Calculated properties

- Sc3Rh4Ga8 (space group Fm-3m): r²SCAN Rh–Ga nearest-neighbor distance 2.55 Å, Sc–Ga nearest-neighbor distance 2.75 Å, Sc–Rh nearest-neighbor distance 2.80 Å